Computed values

HgMoO₄ [No. 15], +2.4% [100] uniaxial strain
functional: PET-OMat-S (machine-learned potential)
strain energy E_s: 3.380 meV per atom
σ (uniaxial, tension positive): 3.202 GPa

Mg₃RhCu₂ [No. 123]
functional: HSE06 hybrid DFT
ΔH_f: -0.31 eV per atom

CuSiO₃ [No. 51], -3% [010] uniaxial strain
functional: LDA+U
remark: not the ground state
total magnetic moment per atom: 0.20 μB per atom

BrF₅ [No. 36]
functional: r²SCAN+D3(BJ)
remark: without LO-TO splitting
highest Γ-point phonon frequency: 671 cm⁻¹

rutile-type MgH₂, under an applied pressure of 1.5 GPa
functional: r2SCAN meta-GGA
elastic constant C33: 152.2 GPa
elastic constant C44: 43.08 GPa
Poisson's ratio ν_H in the Hill approximation: 0.228
longitudinal acoustic velocity (polycrystalline average): 8.641 km s⁻¹
transverse acoustic velocity v_T in polycrystalline form: 5.132 km s⁻¹
Debye temperature derived from elastic moduli: 793.4 K

Au₃InSnBi [No. 146], shear strain of +5.4% between the [11-20] and [1-100] directions
functional: r2SCAN meta-GGA
wavenumber of the lowest-lying optical phonon at the Brillouin zone centre (negative if imaginary): 34.30 cm⁻¹

CsK4CuO2Se [P4/mmm]
functional: r2SCAN meta-GGA
wavenumber of the lowest-lying optical phonon at the Brillouin zone centre (negative if imaginary): 51.71 cm⁻¹
mean clamped-ion dielectric constant: 3.196
n_∞ (orientational average): 1.788

VZr₂ [No. 191]
functional: SOGGA
remark: without LO-TO splitting
highest Γ-point phonon frequency: 191 cm⁻¹

Cs2TeI6 [Fm-3m]
functional: r2SCAN meta-GGA
cell volume per atom: 46.8 Å³ per atom

Ga₃PAsSb [No. 44]
functional: GGA-PBEsol
cell volume per atom: 23.6 Å³ per atom

NaMg4As3 [R-3m]
functional: HSE06 hybrid DFT
calculated electronic band gap: 1.58 eV

WAg₅ [No. 155]
functional: HISS
remark: without LO-TO splitting
highest Γ-point phonon frequency: 172 cm⁻¹

Ti2Sn [I4/mmm], +3.6% shear strain between [001] and [100]
functional: GGA-PBEsol
remark: without LO-TO splitting
highest Γ-point phonon frequency: 271 cm⁻¹

GaAl2As3 [I-4m2], +2% uniaxial strain along [001]
functional: PET-MAD-S 1.6 (machine-learned potential)
cell volume per atom: 23.1 Å³ per atom

ZrPd₂P₂ [No. 164]
functional: HSEsol
wavenumber of the lowest-lying optical phonon at the Brillouin zone centre (negative if imaginary): 131.7 cm⁻¹

TiTaCN [No. 166]
functional: GGA-PBEsol
wavenumber of the lowest-lying optical phonon at the Brillouin zone centre (negative if imaginary): 119.0 cm⁻¹
ab-plane electron-phonon resistivity at 300 K: 16.36 μΩ cm
phonon-limited electrical resistivity ρ_c at 300 K: 35.44 μΩ cm
EPC constant λ: 0.601
electronic mean free path at T = 300 K: 5.208 nm

PtB₂ [No. 59]
functional: PET-MAD-S 1.6 (machine-learned potential)
cell volume per atom: 9.9 Å³ per atom

TiPt3S3Se5 [Pm], on the lattice of ZrPt3S3Se5
functional: HSE06+D3(BJ)
calculated E_g^dir: 0.690 eV

W₃Si₂Ge₄ [No. 5]
functional: DFT-LDA
remark: doubtful: it includes the strain energy of another functional's geometry
ΔH_f: -0.06 eV per atom

Ba₄Sn₃GeO₁₂ [No. 1]
functional: r2SCAN meta-GGA
orientationally averaged effective hole mass (harmonic average): 4.378 mₑ
maximum zone-centre vibrational frequency of the computational cell: 784.2 cm⁻¹

Sr₂CaSSe₂ [No. 15]
functional: rev-vdW-DF2
remark: doubtful: it includes the strain energy of another functional's geometry
ΔH_f: -2.18 eV per atom

SO₃ [No. 14]
functional: r²SCAN+D3(BJ)
wavenumber of the lowest-lying optical phonon at the Brillouin zone centre (negative if imaginary): 47.53 cm⁻¹

FePt₂Ni [No. 123], -2.25% axial strain along [001] at fixed cross-section
functional: HSE06 hybrid DFT
electronic density of states near the Fermi level (within about 0.2 eV): 0.265 states/eV per atom
spin polarisation near the Fermi level: -43.72 %
highest spin moment of any atom: 3.738 μ_B
strain energy E_s: 7.273 meV per atom
σ (uniaxial, tension positive): -7.481 GPa

In₂B₃As₂Sb₃ [No. 44]
functional: DFT-LDA
remark: doubtful: it includes the strain energy of another functional's geometry
ΔH_f: 0.36 eV per atom

LiTlSSe [No. 9]
functional: DFT-LDA
remark: doubtful: it includes the strain energy of another functional's geometry
ΔH_f: -0.66 eV per atom

ZrTa₂C₃ [No. 71]
functional: WC
electronic density of states near the Fermi level (within about 0.2 eV): 0.288 states/eV per atom

Mn2Fe2HfZrSi4 [C222], +1.8% shear strain between [010] and [001]
functional: r²SCAN+rVV10
total magnetic moment per atom: 0.97 μB per atom

ordered Ga₀.₂In₀.₈N [No. 44]
functional: PET-OMat-S (machine-learned potential)
ΔH_f: -0.05 eV per atom

GaAl₅N₃As₃ [No. 156], using the GaAl₅N₃P₃ cell parameters
functional: LAK
calculated electronic band gap: 0.00 eV

SrAu₂AgZn₂ [No. 164]
functional: GGA-PBEsol
K_0: 72 GPa

Sr₂AuAs [No. 166]
functional: PET-OMat-S (machine-learned potential)
cell volume per atom: 33.4 Å³ per atom

TiWCoCu [No. 47], +2% [001] uniaxial strain
functional: MACE-MPA-0 (machine-learned potential)
wavenumber of the lowest-lying optical phonon at the Brillouin zone centre (negative if imaginary): 89.59 cm⁻¹